Computed values

crystal & space group & functional & result \\
\hline
Pb2PoS & R-3m & r2SCAN+rVV10 & absolute value of the nuclear quadrupole coupling constant of sulfur 4.52 MHz; highest S NQR frequency 2.26 MHz \\
CaVSeO6 & P-31c & r2SCAN & electron effective mass for density of states calculations 7.6 m0; conduction band effective density of states N_c at room temperature 5.3e+20 cm^-3; spacing of the two lowest conduction bands in the spin channel of the CBM 0.00 eV; effective mass of holes 6.4 m0; m*_DOS,h 9.2 m0; effective density of states in the valence band at room temperature 7e+20 cm^-3 \\
cesium hexabromotungstate(V) (CsWBr6) & R3m & r2SCAN+U+rVV10 & m(W) 0.75 μ_B \\
La5Rh2Ge5 & C2/m & r2SCAN & abs. cross section per particle volume (small sphere in water, 400–700 nm) 16 μm²/μm³; abs. cross section per particle volume (small sphere in water, 700–1350 nm) 6.5 μm²/μm³ \\
WMo3Se4S4 & P3m1 & r2SCAN+rVV10 & hole effective mass in the ab plane 0.79 m0; effective hole mass along the crystallographic c axis 4.4 m0 \\
Ni2PtS6 & C2/m & r2SCAN+rVV10 & avg. Bader vol. (Ni) 9.1 Å3; avg. Bader vol. (Pt) 15.4 Å3; avg. Bader vol. (S) 21.5 Å3 \\
K3Y2ScS6 & C2/m & r2SCAN+rVV10 & Sc–S nearest-neighbor distance 2.64 Å; Y–S nearest-neighbor distance 2.74 Å; K–S nearest-neighbor distance 3.12 Å \\
Fr2LiAmI6 & Fm-3m & r2SCAN+rVV10 & highest I NQR frequency 74.3 MHz \\